DFT results

We ran HISS on Mg2CuAs2O8 (P-1) and found that its net magnetic moment μ is 0.08 Bohr magnetons per atom.

When nitrogen substituting for oxygen (N_O) (site 1 of 3) in SnGa2O4 (Ama2) (substitution level 1/24) is calculated with MACE-MPA-0 (machine-learned potential), the substitution energy is 3.70 eV.

We ran HSE06 on the (100) surface of Hf5NbIn2 (I4/mmm) (8.7 Å film) (remark: doubtful: it includes the strain energy of another functional's geometry) and found that its surface energy σ is 1.75 J/m².

When CdCu2O3 (P2/m) is calculated with OFR2, the N(E) within ~0.4 eV of EF is 0.305 states/eV per atom.